1. TaNbW2SeS7 (Pm): PET-OMat-S (machine-learned potential) (remark: doubtful: it includes the strain energy of another functional's geometry) energy of mixing from TaNbW2Se8 and TaNbW2S8 in the Pmm2 structure -3.555 meV/atom